Calculated properties

crystal	space group	theory	remark	mixing energy relative to NaCoO2 and NaInO2 in the R-3m structure [meV per atom]
monoclinic CoIn2Na3O6	C2/m	HSE06	doubtful: it includes the strain energy of another functional's geometry	50.90